At the vdW-DF2 level, XeF2 adsorbed on TiN(111), with a full layer of O in the places of the next N, and H on one O in three (coverage 1.08 per nm², reacted: split into Xe (unbound) and 2 × F (on Ti), 2 Xe-F bonds opened) (remark: an idealized termination) shows a shortest bond length between an F atom of the adsorbate and an Ti atom of the surface of 1.84 Å.